Relaxed structures from a DFT study of a free-standing (001) film of 6 cation layers cut from monoclinic (P21/c) Hf0.5Zr0.5O2; Hf and Zr in alternate planes, with 3 H2O taken up on each face per 27 Å² cell

They can include metastable forms, forms that only their symmetry keeps from distorting, and reference structures, such as a clean host or a free molecule. Many lattices were held, and may come from another functional. Learned potentials proposed many of the starting structures, and made any amorphous part.

A film (12 H, 6 Hf, 30 O and 6 Zr atoms), relaxed in r2SCAN+rVV10:
54
Lattice="5.1087 0 0 0 5.2076 0 0 0 33" pbc="T T F"
H 1.755 5.132 7.025
O 2.2 0.623 7.513
H 1.434 1.965 7.461
H 4.1 3.921 7.517
H 4.254 1.348 7.585
O 1.141 2.928 7.635
H 2.016 3.294 7.88
O 3.722 3.743 8.384
O 4.512 1.169 8.496
H 0.493 0.026 8.998
Hf 2.904 0.223 9.5
O 0.961 4.672 9.66
Zr 0.045 2.782 9.8
O 1.857 1.907 10.045
O 3.546 3.962 10.852
O 4.092 1.271 10.981
O 0.706 3.282 11.867
Hf 2.538 2.41 12.023
Zr 4.797 4.982 12.402
O 1.474 0.743 12.6
O 3.193 3.856 13.421
O 3.707 1.344 13.583
O 0.377 4.436 14.377
Hf 2.165 0.203 14.581
Zr 4.379 2.813 14.999
O 1.041 1.802 15.215
O 2.788 3.948 15.993
O 3.298 1.251 16.184
O 5.091 3.399 16.955
Hf 1.749 2.39 17.171
Zr 3.956 4.986 17.602
O 0.605 0.821 17.839
O 2.373 3.86 18.575
O 2.878 1.349 18.783
O 4.67 4.396 19.56
Hf 1.322 0.217 19.767
Zr 3.548 2.802 20.203
O 0.184 1.781 20.462
O 1.957 3.916 21.141
O 2.442 1.21 21.382
O 4.22 3.391 22.213
Hf 0.923 2.445 22.405
Zr 3.025 4.967 22.812
O 4.888 0.8 23.087
H 0.385 0.072 23.391
O 1.438 4.006 23.621
O 2.171 1.462 23.94
H 2.805 2.099 24.291
O 3.671 4.313 25.002
H 1.172 4.437 25.095
H 4.501 4.598 25.467
H 2.938 4.449 25.628
H 1.171 0.609 25.741
O 0.995 4.893 25.975
